DFT results

r2SCAN+rVV10 run on one Mg adatom on Si(111):Cl (one Cl on each surface Si) (remark: the adatom is metastable, as it's lower once it enters or rearranges the surface) finished: distance to the nearest Cl atom (at its lowest site) = 2.37 Å, height above the clean surface's outermost atom (at its lowest site) = -0.48 Å, Bader charge (at its lowest site) = 1.68 e, magnitude of its Hirshfeld spin moment (at its lowest site) = 0.00 μB